Formula & Space group & Functional & CIE L* & CIELAB a* (+ red, − green) & b* & Chroma in the CIE L*a*b* colour space \\
\hline
La$_{3}$Al$_{4}$Ge$_{6}$ & P$\bar{3}$m1 & r²SCAN & 73 & -1 & -2 & 2 \\
CaLaNi$_{2}$ & Amm2 & r²SCAN & 78 & 0.00 & 0.00 & 0.00 \\
Ti$_{2}$NbTe & P4/mmm & r²SCAN & 77 & -3 & 4 & 5 \\
Nb6CrRu & I4/mmm & r²SCAN & 82 & 1 & 2 & 3 \\